Simulation summary

r²SCAN predicts that Zr2GaC in P63/mmc has an elongation of the equilibrium shape of 1.19, a flatness of the equilibrium shape of 1, a share of the equilibrium shape on its main form of face of 41 %, a mean surface energy of the equilibrium shape of 1.89 J/m², a formation energy of a 5 nm particle of -0.576 eV per atom and a sphericity of the equilibrium shape of 0.94. r²SCAN gives GeSi31Ti16 in C2 a shear modulus of 122 GPa and a Young's modulus of 288 GPa. HSE predicts that Nb2O6Ra in Pbam has a calculated band gap of 4.05 eV. r²SCAN gives the AuLa3O(120) surface in Pnma a work function of 2.57 eV. r²SCAN predicts that AlCoMn in I4mm has a shear modulus of 82 GPa and a Young's modulus of 209 GPa. r²SCAN predicts that the Al2S6Zn3(20-1) surface in C2 has an ionization energy of 6.03 eV. r²SCAN predicts that a (011)-oriented surface of La2Mo2O9 (LAMOX) in P1 has a surface energy of 0.59 J/m2. r²SCANh predicts that Cu18O36RhSc17 in P-3m1 has a density of 4.73 g/cm³ and an energy above competing phases of 3 meV/atom. r²SCAN+rVV10 gives Ca5N5U in C2/m a volume of 16.1 Å³/atom. r²SCAN+U gives Ca3CoFe12O48Ti16 in P1 a density of 4.73 g/cm³ and an energy above competing phases of 45 meV/atom. r²SCAN+rVV10 gives CdInSbTe in R3m a volume of 34.7 Å³/atom. r²SCAN+rVV10, without spin-orbit coupling, averaged at 300 K, over all directions gives Ho2Mn2O7 in Fd-3m a mean hole mass of 2.22 mₑ.